r2SCAN predicts that Sc8IrZn2 (C2/m) has a shear modulus μ of 32.6 GPa, a Young modulus of 85.4 GPa, a Poisson coefficient of 0.31, a density of 4.92 g/cm³, a bulk modulus of 75.3 GPa and a universal elastic anisotropy index of 1.3.

As measured, K2SnAs2S6 (phase not stated) has a density of 3.18 g/cm³ (calculated from X-ray cell). r2SCAN+rVV10 gives K2SnAs2S6 (P-3) a shear modulus μ of 18.8 GPa, a Young modulus of 47.7 GPa, a Poisson coefficient of 0.27, a density of 3.23 g/cm³, a bulk modulus of 32.0 GPa and a universal elastic anisotropy index of 1.1.